First-principles data

## aqueous [AuCl3(H2O)], square planar, singlet
ωB97M-V/SMD//B3LYP-D4 with no outer waters results
smallest Au–Cl Wiberg bond index (WBI): 0.46
max. WBI(Au–Cl): 0.61
Wiberg bond index between gold and the aqua ligand: 0.25